Calculated properties

Pt₂NiAgAl₆ (P3m1)
functional: EAM (force field)
lowest ω_opt(Γ) (< 0 if imaginary): 16.03 cm⁻¹

Ba2CdZnO2S2 (P3m1)
functional: HSE06 hybrid DFT
a-axis lattice constant: 4.130 angstrom
cell parameter along the c axis: 12.34 angstrom

CaRuFeP2 (I-4m2), neutral Fe interstitial, 25-atom cell, from the pure elements
functional: GGA-PBEsol
remark: doubtful
defect formation enthalpy ΔHf: 2.7 eV

Sc₂IrO₆ (P4₂/mnm), (001) slab, d_slab = 18.7 Å
functional: HSEsol+SOC
density of states within about 0.2 eV of the Fermi energy: 0.354 states/eV per atom

K3Nb2BiO9 (P-3m1), neutral K vacancy (site 1 of 2), 30-atom cell, from the pure elements
functional: r2SCAN meta-GGA
defect formation enthalpy ΔHf: 5.1 eV

CuPbAsS₃ (Pmn2₁), neutral interstitial H atom (Hᵢ), 24 atoms per supercell
functional: r2SCAN meta-GGA
largest displacement of a host atom: 0.464 angstrom

Rh5Co8Ni3 (P3m1)
functional: SevenNet-l3i5 (machine-learned potential)
formation energy per atom: 0.0 eV per atom

V₃Pd₂ (I4/mmm), neutral interstitial O atom (Oᵢ), 25-atom cell, chemical potentials of the pure elements
functional: HSE06 hybrid DFT
remark: doubtful: it includes the strain energy of another functional's geometry
defect formation enthalpy ΔHf: -0.2 eV

Hf₃Zr₂Ge₃ (P6₃/mcm), Ga substituting for Ge (GaGe), 1 out of 12
functional: rev-vdW-DF2
density of states within about 0.4 eV of the Fermi energy: 0.507 states/eV per atom

AgCuGeSe₃ (Cc), (010) slab, d_slab = 6.0 Å
functional: PET-MAD-S 1.6 (machine-learned potential)
surface formation energy: 0.3 J/m^2

polar orthorhombic ZrO₂, (110) slab, d_slab = 10.9 Å
functional: r2SCAN+D3(BJ)-ATM
CBM depth below vacuum: 1.8 eV
measured: ZrO2 (phase not stated): electron affinity 2.07 eV

Sc₇Ga₃N₂ (Cmmm), neutral N vacancy (VN), 24-atom cell, chemical potentials of the pure elements
functional: HSE06 hybrid DFT
remark: doubtful: it includes the strain energy of another functional's geometry
defect formation enthalpy ΔHf: 5.0 eV

Pt₂Ni₂GeTi (P4mm)
functional: TPSS
computed band gap: 0.0 eV

SnGe₃ (Pmm2), (110) slab, 10.6 Å thick hydrogen-passivated film
functional: HSE06 hybrid DFT
computed band gap: 1.4 eV

Au₄InBiSb₂ (I4/mmm), Pb substituting for Bi (PbBi), 1 out of 4
functional: GAM
remark: doubtful: it includes the strain energy of another functional's geometry
substitutional energy: 0.0 eV

In₆NSbP₂As₂ (Cm)
functional: MS-PBEl
remark: doubtful: it includes the strain energy of another functional's geometry
formation energy per atom: 0.0 eV per atom